When an In atom (bonded to 4 O; 3.39 Å from the defect) at interstitial H (charge -1; as H on metal; nearest metals Zn at 1.7 Å, In at 1.8 Å, Zn at 2.9 Å, In at 3.2 Å and Ga at 3.3 Å) in low-density amorphous InGaZnO4 (4.75 g/cm³) is calculated with r²SCAN (remark: such values missed their lab check, which had only other elements; a learned potential made the glass; usually not the lowest form at this charge; the sign means little, as η is near 1), the quadrupole coupling C_Q of ¹¹⁵In is 218 MHz and the field-gradient asymmetry η is 0.96.